Calculated properties

Compound; Space group; System; Functional; Remark; Result
Ba3SrMg8; R3m; neutral Sr-site vacancy (V_Sr), 48-atom simulation cell; DFT-PBEsol; -; "average displacement of first-nearest-neighbor atoms away from the defect site -0.003 angstrom; displacement d_max of the most displaced host atom 0.240 angstrom"
Cd3ZnSe3Te; Pmm2; neutral Zn vacancy, 32-atom cell; DFT (r2SCAN); -; "average displacement of first-nearest-neighbor atoms away from the defect site -0.084 angstrom; displacement d_max of the most displaced host atom 0.202 angstrom"
La2Pt3AgGe4; P-4m2; neutral Pt vacancy (4-fold site), 30-atom cell; DFT (r2SCAN); -; "average displacement of first-nearest-neighbor atoms away from the defect site 0.137 angstrom; displacement d_max of the most displaced host atom 0.154 angstrom"
Mg6CuGaO8; P4/mmm; neutral antisite Ga on the Mg sublattice (Ga_Mg) (site 2 of 3), 32-atom simulation cell; DFT (r2SCAN); -; "average displacement of first-nearest-neighbor atoms away from the defect site 0.075 angstrom; displacement d_max of the most displaced host atom 0.307 angstrom"
BeZnTe2; Pmc21; neutral Zn-on-Te antisite (site 1 of 2), 32-atom cell; hybrid DFT (HSE06); -; "average displacement of first-nearest-neighbor atoms away from the defect site 0.088 angstrom; displacement d_max of the most displaced host atom 0.377 angstrom"
Zr6InAl; Pm-3; neutral In-site vacancy (V_In), 32-atom simulation cell; DFT (r2SCAN); -; "average displacement of first-nearest-neighbor atoms away from the defect site -0.022 angstrom; displacement d_max of the most displaced host atom 0.022 angstrom"
Zn4Se3Te; Amm2; neutral Zn-site vacancy (V_Zn) (next to 3 Se and 1 Te), 32-atom simulation cell; DFT (r2SCAN); -; "average displacement of first-nearest-neighbor atoms away from the defect site -0.121 angstrom; displacement d_max of the most displaced host atom 0.267 angstrom"
CuCoCr4S8; F-43m; neutral S vacancy (next to 1 Co and 3 Cr), 28-atom cell; DFT (r2SCAN); -; "average displacement of first-nearest-neighbor atoms away from the defect site 0.280 angstrom; displacement d_max of the most displaced host atom 0.645 angstrom"
Sr2NiTaO6; I4/m; neutral Ni-site vacancy (V_Ni), 40-atom simulation cell; DFT (r2SCAN); -; "average displacement of first-nearest-neighbor atoms away from the defect site 0.119 angstrom; displacement d_max of the most displaced host atom 0.203 angstrom"
In4Al3Sb7; Cm; neutral Al vacancy (site 3 of 3), 42-atom cell; DFT (r2SCAN); -; "average displacement of first-nearest-neighbor atoms away from the defect site -0.505 angstrom; displacement d_max of the most displaced host atom 2.131 angstrom"
W2Mo7Pt3; Pm; neutral antisite Pt on the Mo sublattice (Pt_Mo) (site 1 of 4), 24-atom simulation cell; DFT-PBEsol; -; "average displacement of first-nearest-neighbor atoms away from the defect site -0.002 angstrom; displacement d_max of the most displaced host atom 0.068 angstrom"
W3Mo13; Amm2; neutral Mo vacancy (site 2 of 7), 32-atom cell; DFT (r2SCAN); -; "average displacement of first-nearest-neighbor atoms away from the defect site -0.014 angstrom; displacement d_max of the most displaced host atom 0.030 angstrom"
Hf4AuZnC2; P-6m2; neutral Hf-site vacancy (V_Hf) (site 1 of 2), 32-atom simulation cell; DFT (r2SCAN); -; "average displacement of first-nearest-neighbor atoms away from the defect site 0.119 angstrom; displacement d_max of the most displaced host atom 0.312 angstrom"
GeSi15; Pmm2; neutral Si-site vacancy (V_Si) (site 4 of 11), 32-atom simulation cell; DFT-PBEsol; -; "average displacement of first-nearest-neighbor atoms away from the defect site -0.196 angstrom; displacement d_max of the most displaced host atom 0.405 angstrom"
InAlB2P4; Pmm2; neutral Al-on-P antisite (site 2 of 3), 32-atom cell; DFT (r2SCAN); -; "average displacement of first-nearest-neighbor atoms away from the defect site 0.220 angstrom; displacement d_max of the most displaced host atom 0.383 angstrom"
Cd5HgTe6; P1; neutral Te-site vacancy (V_Te) (site 1 of 6), 24-atom simulation cell; hybrid DFT (HSE06); -; "average displacement of first-nearest-neighbor atoms away from the defect site -0.092 angstrom; displacement d_max of the most displaced host atom 1.160 angstrom"
Mg2CdZnO4; P4/mmm; neutral Cd-site vacancy (V_Cd), 32-atom simulation cell; DFT (r2SCAN); -; "average displacement of first-nearest-neighbor atoms away from the defect site 0.045 angstrom; displacement d_max of the most displaced host atom 0.086 angstrom"
Ba2Pd3AgIn4; C222; neutral Ba-site vacancy (V_Ba), 30-atom simulation cell; DFT (r2SCAN); -; "average displacement of first-nearest-neighbor atoms away from the defect site -0.054 angstrom; displacement d_max of the most displaced host atom 0.385 angstrom"
TaSn2S2Se4; P3m1; neutral antisite Se on the S sublattice (Se_S) (next to 3 Sn), 36-atom simulation cell; r2SCAN+D3(BJ); -; "average displacement of first-nearest-neighbor atoms away from the defect site 0.023 angstrom; displacement d_max of the most displaced host atom 0.036 angstrom"
LaY14Zr; P4/mmm; neutral antisite La on the Y sublattice (La_Y) (site 3 of 5), 32-atom simulation cell; DFT (r2SCAN); -; "average displacement of first-nearest-neighbor atoms away from the defect site 0.011 angstrom; displacement d_max of the most displaced host atom 0.018 angstrom"
HfZrGe2As2; P4mm; neutral antisite Zr on the Hf sublattice (Zr_Hf), 24-atom simulation cell; DFT (r2SCAN); -; "average displacement of first-nearest-neighbor atoms away from the defect site 0.011 angstrom; displacement d_max of the most displaced host atom 0.022 angstrom"
Ba5Ga5Si; P-6m2; neutral Ga vacancy (4-fold site), 33-atom cell; DFT (r2SCAN); -; "average displacement of first-nearest-neighbor atoms away from the defect site -0.044 angstrom; displacement d_max of the most displaced host atom 0.297 angstrom"
CaZrCu2; P4/mmm; neutral antisite Ca on the Zr sublattice (Ca_Zr), 32-atom simulation cell; DFT (r2SCAN); -; "average displacement of first-nearest-neighbor atoms away from the defect site 0.150 angstrom; displacement d_max of the most displaced host atom 0.154 angstrom"
CaMoO4 (calcium molybdate); I4_1/amd; neutral O-site vacancy (V_O), 48-atom simulation cell; DFT (r2SCAN); -; "average displacement of first-nearest-neighbor atoms away from the defect site 0.206 angstrom; displacement d_max of the most displaced host atom 0.215 angstrom"
YSc3Al2N6; C2/m; neutral N vacancy (next to 1 Al, 3 Sc and 2 Y), 36-atom cell; DFT (r2SCAN); -; "average displacement of first-nearest-neighbor atoms away from the defect site 0.053 angstrom; displacement d_max of the most displaced host atom 0.119 angstrom"
Mn2GeI6; P-31m; neutral antisite Mn on the I sublattice (Mn_I), 27-atom simulation cell; r2SCAN+rVV10; not the ground state; "average displacement of first-nearest-neighbor atoms away from the defect site -0.904 angstrom; displacement d_max of the most displaced host atom 2.591 angstrom"
La2PbCl2; P-3m1; neutral Pb vacancy, 30-atom cell; r2SCAN+D3(BJ); -; "average displacement of first-nearest-neighbor atoms away from the defect site 0.139 angstrom; displacement d_max of the most displaced host atom 0.175 angstrom"
YB2C2; P4/mbm; neutral Y-site vacancy (V_Y), 40-atom simulation cell; DFT (r2SCAN); -; "average displacement of first-nearest-neighbor atoms away from the defect site 0.005 angstrom; displacement d_max of the most displaced host atom 0.082 angstrom"
Bi5SbSe2Te7; P1; neutral Bi-site vacancy (V_Bi) (site 2 of 5), 30-atom simulation cell; r2SCAN+D3(BJ); -; "average displacement of first-nearest-neighbor atoms away from the defect site 0.028 angstrom; displacement d_max of the most displaced host atom 0.610 angstrom"
NbRhAu; I4mm; neutral Nb-site vacancy (V_Nb), 27-atom simulation cell; DFT (r2SCAN); -; "average displacement of first-nearest-neighbor atoms away from the defect site -0.016 angstrom; displacement d_max of the most displaced host atom 0.448 angstrom"
Mg2PdGa8; P4/mmm; neutral Ga-site vacancy (V_Ga) (site 3 of 3), 33-atom simulation cell; DFT (r2SCAN); -; "average displacement of first-nearest-neighbor atoms away from the defect site -0.099 angstrom; displacement d_max of the most displaced host atom 0.391 angstrom"
In6GaAlN8; Pm; neutral N-site vacancy (V_N) (site 1 of 8), 32-atom simulation cell; DFT (r2SCAN); doubtful: the result may have an error that comes from the set-up or the analysis; average displacement of first-nearest-neighbor atoms away from the defect site 0.197 angstrom